DFT results

rev-vdW-DF2//PBE0-D3(BJ) run on gas-phase reaction HMe-amd → CH3NC(CH3)NH + CH3, HMe-amd: N,N'-dimethylacetamidine (remark: not checked against measurements) finished: enthalpy of reaction at 298 K = 325.7 kJ mol⁻¹
r2SCAN-D4//ωB97X-D3(BJ) run on the gas-phase dissociative ionization e⁻ + SnF4(PMe3) → SnF3(PMe3) + F⁺ + 2 e⁻ (remark: not checked against measurements) finished: 0 K thermochemical limit for the reaction = 22.39 eV